With BEEF-vdW, we obtain for ordered MnPt<sub>5</sub>As<sub>0.5</sub>P<sub>0.5</sub> (space group I4/mmm, no. 139) (remark: doubtful: it includes the strain energy of another functional's geometry) an energy of mixing ΔE<sub>mix</sub> (reference states: MnPt<sub>5</sub>P and MnPt<sub>5</sub>As, both in space group P4/mmm) of 6.467 meV per atom.